Calculated properties

| compound | system | method | remark | transition level above valence band of bixbyite In2O3 (+7/+5) [eV] |
|---|---|---|---|---|
| substitutional C at the O site with added H near the interface between amorphous Al2O3 and bixbyite In2O3(001) | depth in a-Al2O3 = 0.4 Å, relative to interface 1 | r²SCAN | one site in one model; the passivant doesn't stay bonded at the defect; a nearby site is lower; a lower state of another sort isn't counted; includes a wider rearrangement of the stack; an unsure charge correction; its depth differs with its charge; the same calculation in HSE06 missed its lab check | 0.60 |